{"formula": "GaInSe3", "sg": "C2/m, no. 12", "case": "freestanding sheet, 1L", "xc": "HSE06+D3(BJ)", "theoretical energy gap [eV]": 2.15}
{"formula": "Ti3YO6", "sg": "R3, no. 146", "xc": "HSE06 hybrid DFT", "theoretical energy gap [eV]": 0.00}
{"formula": "Cu7Rh3", "sg": "C2/m, no. 12", "case": "(110) slab, 7.0 Å thick layer", "xc": "HSE06 hybrid DFT", "theoretical energy gap [eV]": 0.00}
{"formula": "Al4Ti2Hf", "sg": "I4/mmm, no. 139", "case": "(101) slab, 16.6 Å thick layer", "xc": "HISS", "theoretical energy gap [eV]": 0.00}
{"formula": "PdNiAu2Sn6", "sg": "P21/c", "case": "(010) surface, 12.8 Å film", "xc": "r²SCAN+rVV10", "theoretical energy gap [eV]": 0.00}
{"formula": "NiPdGe", "sg": "P2_1/m, no. 11", "xc": "HSE06 hybrid DFT", "theoretical energy gap [eV]": 0.00}
{"formula": "HgCd4Se5", "sg": "I-4m2, no. 119", "case": "(100) slab, 6.5 Å thick layer", "xc": "HSE06 hybrid DFT", "theoretical energy gap [eV]": 2.01}
{"formula": "PtYLiGe", "sg": "F-43m, no. 216", "xc": "r2SCAN meta-GGA", "theoretical energy gap [eV]": 0.79}
{"formula": "HgCd4Se2Te3", "sg": "R3m, no. 160", "case": "(010) slab, 6.7 Å thick layer", "xc": "HSE06 hybrid DFT", "theoretical energy gap [eV]": 2.03}
{"formula": "Al2ScAg3O6", "sg": "C2/m, no. 12", "xc": "HSE06 hybrid DFT", "theoretical energy gap [eV]": 2.91}
{"formula": "CoTi3", "sg": "Imm2, no. 44", "measured": "CoTi3 (phase not stated): band gap 0 eV (a metal, no gap)", "xc": "HSE06 hybrid DFT", "theoretical energy gap [eV]": 0.00}
{"formula": "Pd3Sb2", "sg": "Ibam", "case": "(010) surface, 21.7 Å film", "xc": "HSEsol", "theoretical energy gap [eV]": 0.00}
{"formula": "AuRbSeS2", "sg": "C2/c, no. 15", "case": "(100) slab, 9.1 Å thick layer", "xc": "sX-LDA", "remark": "doubtful: the cells may differ in a second way, such as a distortion that only some of them made, so their differences needn't come from the stated change", "theoretical energy gap [eV]": 2.11}
{"formula": "In2Ag2AuPd2", "sg": "C2/m, no. 12", "case": "(110) slab, 11.3 Å thick layer", "xc": "DFT (PBEsol)", "theoretical energy gap [eV]": 0.00}
{"formula": "monoclinic scandium oxide fluoride", "case": "(010) slab, 10.2 Å thick layer", "xc": "HSE06 hybrid DFT", "theoretical energy gap [eV]": 3.51}
{"formula": "NbMoHf", "sg": "P4/nmm, no. 129", "xc": "r2SCAN meta-GGA", "theoretical energy gap [eV]": 0.00}
{"formula": "GaScN2", "sg": "R-3m, no. 166", "xc": "sX-LDA", "theoretical energy gap [eV]": 2.38}
{"formula": "AlCuAg", "sg": "I4mm, no. 107", "case": "(100) slab, 7.8 Å thick layer", "xc": "DFT (PBEsol)", "theoretical energy gap [eV]": 0.00}
{"formula": "HgNa4P2", "sg": "R-3m, no. 166", "xc": "HSE06@PBE", "theoretical energy gap [eV]": 1.60}
{"formula": "Sc2Se2Te", "sg": "Immm", "xc": "GW (G₀W₀@r²SCAN)", "theoretical energy gap [eV]": 1.56}
{"formula": "Ga3NiRu2Zr3", "sg": "P-62m, no. 189", "case": "(10-10) slab, 12.3 Å thick layer", "xc": "optPBE-vdW", "theoretical energy gap [eV]": 0.00}
{"formula": "Sn6Pb6S8TeSe3", "sg": "Cm, no. 8", "xc": "r2SCAN meta-GGA", "remark": "doubtful: the gap is so narrow that the bands may be crossed or inverted", "theoretical energy gap [eV]": 0.07}
{"formula": "RuLaGe", "sg": "P4/nmm, no. 129", "case": "(100) slab, 8.6 Å thick layer", "xc": "HSE06 hybrid DFT", "theoretical energy gap [eV]": 0.00}
{"formula": "RhWTi2", "case": "film, in (110) orientation,, around 9 Å in thickness", "xc": "HSE06 hybrid DFT", "theoretical energy gap [eV]": 0.00}
{"formula": "AlSiCN", "sg": "P3m1", "case": "(11-20) surface, 6.2 Å film", "xc": "HSE06 hybrid DFT", "theoretical energy gap [eV]": 3.10}
{"formula": "Ti3Se", "sg": "Cmcm, no. 63", "case": "(010) slab, 4.7 Å thick layer", "xc": "mBEEF", "theoretical energy gap [eV]": 0.00}
{"formula": "Ru6Mn3Cr2Nb", "sg": "C2/m, no. 12", "xc": "DFT (PBEsol)", "theoretical energy gap [eV]": 0.00}
{"formula": "Zn4CdS4Se", "sg": "I-4m2, no. 119", "xc": "HSE06 hybrid DFT", "theoretical energy gap [eV]": 2.65}
{"formula": "GaAgScLa", "sg": "F-43m, no. 216", "case": "(110) slab, 10.1 Å thick layer", "xc": "HISS", "theoretical energy gap [eV]": 0.00}
{"formula": "CuIn2Cl2Br2", "sg": "I4/mmm, no. 139", "xc": "HSE06 hybrid DFT", "theoretical energy gap [eV]": 0.00}
{"formula": "Zn2Rh2Ba", "sg": "I4/mmm, no. 139", "case": "(100) slab, 4.5 Å thick layer", "xc": "HSE06 hybrid DFT", "theoretical energy gap [eV]": 0.00}
{"formula": "YCoSb2", "sg": "P4/nmm", "xc": "HSEsol", "theoretical energy gap [eV]": 0.00}